crystal, symmetry, system, method, result, lab value
K5Co2S6, C2/m, -, DFT-r2SCAN, formation energy per atom -0.98 eV per atom, -
orthorhombic VHgLiO4, "Cmcm, No. 63", -, DFT-r2SCAN, computed minimum direct band gap 2.14 eV, -
Li4Ni2CoAlO8, P-1, -, DFT-r2SCAN, maximum local magnetic moment 1.80 Bohr magnetons; magnetisation μ0M 0.00 T; E(lowest non-FM order) − E(FM) -51.8 meV per magnetic atom, -
triclinic Hg2K4I3Br5, "P1, No. 1", -, r2SCAN+rVV10, ρ 4.31 g/cm^3; E_hull (compound itself excluded from the hull) 31 meV atom⁻¹; energy of cohesion 2.48 eV per atom, -
CsFeF3, P-1, -, r2SCAN+U, magnetization M 0.40 μ_B/atom, "CsFeF3 (6H, P63/mmc): saturation moment per atom 0.262 μB"
monoclinic CrNa2F4, "P21/c, No. 14", -, r2SCAN+U, ρ 3.26 g/cm^3; E_hull (compound itself excluded from the hull) 68 meV atom⁻¹, -
4H-CrBaO3, "P63/mmc, No. 194", -, r2SCAN+U, maximum local magnetic moment 1.85 Bohr magnetons; magnetisation μ0M 0.36 T; abs((N_↑ − N_↓)/(N_↑ + N_↓)) at EF 100 %; E(lowest non-FM order) − E(FM) 10 meV per magnetic atom, -
alpha-TiNI, Pmmn, -, r2SCAN+D4, formation energy per atom -1.40 eV per atom, -
tetragonal SmOBr, "P4/nmm, No. 129", -, optB86b-vdW, ρ 6.67 g/cm^3; E_hull (compound itself excluded from the hull) -130 meV atom⁻¹, density 6.616 g/cm³
CsNdRu4As4, P4/mmm, -, DFT-PBEsol, volume per atom 20.8 Å3/atom, -
rhombohedral Ag4BaTeSe2, "R-3m, No. 166", -, r2SCAN+rVV10, ρ 6.94 g/cm^3; E_hull (compound itself excluded from the hull) 41 meV atom⁻¹; energy of cohesion 3.50 eV per atom, -
monoclinic TcCr2Li3O6, "C2/m, No. 12", -, r2SCAN+rVV10, maximum local magnetic moment 2.30 Bohr magnetons; magnetisation μ0M 0.00 T; E(lowest non-FM order) − E(FM) -140.4 meV per magnetic atom, -
tetragonal FeNb2B2, "P4/mbm, No. 127", without spin polarization, DFT-r2SCAN, volume per atom 11.1 Å3/atom, -
MnH2, P42/mnm, -, DFT-r2SCAN, formation energy per atom 0.00 eV per atom, -
tetragonal BeLi2P4O12, "P-4, No. 81", -, DFT-HSE06, formation energy per atom -2.36 eV per atom, -
orthorhombic LiB3O5, "Cmc21, No. 36", -, DFT-r2SCAN, formation energy per atom -2.48 eV per atom, "LiB3O5 (orthorhombic, Pna21): formation enthalpy -2335.9 kJ/mol (298 K)"
cubic PbNi4Lu, "F-43m, No. 216", -, DFT-r2SCAN, computed VBM–CBM gap 0.00 eV, -
orthorhombic W4VC4N, "Pmm2, No. 25", -, DFT-r2SCAN, volume per atom 10.1 Å3/atom, -
Ba2SmWO6, Fm-3m, -, DFT-PBE, volume per atom 15.7 Å3/atom, -
hexagonal Mn3V3B2C, "P-62m, No. 189", -, DFT-PBE, E_hull (compound itself excluded from the hull) 2 meV atom⁻¹, -
Li4LaNi2N3, R-3m, -, DFT-r2SCAN, magnetization M 0.00 μ_B/atom, -
monoclinic Be5Ge3Si2N10, "Pm, No. 6", -, DFT-PBE, magnetization M 0.00 μ_B/atom, -
AlOF, P21/c, -, HSE06+D3, computed minimum direct band gap 7.29 eV, -
orthorhombic Au3PtCs5, "Aea2, No. 41", -, DFT-r2SCAN, formation energy per atom -0.27 eV per atom, -